ZnO constrained to the flat-layered hexagonal structure and containing 4.17% Na on a cation basis plus compensating V_O on 2.08% of the O sublattice (fully relaxed Zn46Na2O47 supercell, one special quasi-random structure) was studied in r²SCAN+rVV10, where its effective coordination number of Zn equals 4.4, its mean bond length of Zn equals 2.020 Å, its effective coordination number of Na equals 4.4, its mean bond length of Na equals 2.221 Å, its effective coordination number of O equals 4.4 and its mean bond length of O equals 2.024 Å.
Within r²SCAN+rVV10, wurtzite ZnO with Co on 16.7% of the cation sites (stress-free, one quasi-random Zn40Co8O48 cell) is found to have an effective coordination number of Zn of 4.0, a mean bond length of Zn of 1.966 Å, an effective coordination number of Co of 4.0, a mean bond length of Co of 1.970 Å, an effective coordination number of O of 4.0 and a mean bond length of O of 1.967 Å.
Within r²SCAN+rVV10, layered hexagonal (held flat) Zn0.67Mg0.33O with Al on 4.17% of the cation sites and compensating vacancies on 2.08% of the cation sites (stress-free, one quasi-random Zn29Mg16Al2O48 cell) is found to have an effective coordination number of Zn of 4.6, a mean bond length of Zn of 2.035 Å, an effective coordination number of Mg of 4.7, a mean bond length of Mg of 2.022 Å, an effective coordination number of Al of 4.3 and a mean bond length of Al of 1.847 Å.
Al0.75Sc0.25N:Zn,Hf (4.17 and 4.17 cat%, respectively), layered hexagonal structure with the layers fixed flat (fully relaxed Al32Sc12Hf2Zn2N48 supercell, one special quasi-random structure) was studied in r²SCAN+rVV10, where its effective coordination number of Zn equals 4.5, its mean bond length of Zn equals 2.098 Å, its effective coordination number of N equals 4.5 and its mean bond length of N equals 2.007 Å.